{"formula": "RuAl₂", "sg": "I4/mmm", "case": "+2.25% axial strain in the [001] direction", "xc": "r²SCAN", "lowest zone-center optical phonon frequency (negative if imaginary) [cm-1]": 248.0}